Computed values

Within PBEsol ΔSCF on r2SCAN geometries, an Al atom (bonded to 6 O at 1.85 to 2.09 Å; 3.0 Å into the amorphous Al2O3 from the electrode's outer plane) in a stack of Mo(110)/a-Al2O3/Mo(110) (remark: atoms' shifts narrowly missed their lab check; one small model of the interface; the stack has a lower, rebuilt form; the shift's zero is unsure by a few tenths of an eV; the frozen core made Al's shifts 12% off in test molecules) is found to have a core-level Al 2p binding-energy shift (relative to the mean line 3 to 5.5 Å from the metal in the amorphous Al2O3) of -0.25 eV, an initial-state part of the Al 2p shift (relative to the mean line 3 to 5.5 Å from the metal in the amorphous Al2O3) of -0.05 eV and a final-state (screening) part of the Al 2p shift (relative to the mean line 3 to 5.5 Å from the metal in the amorphous Al2O3) of -0.20 eV.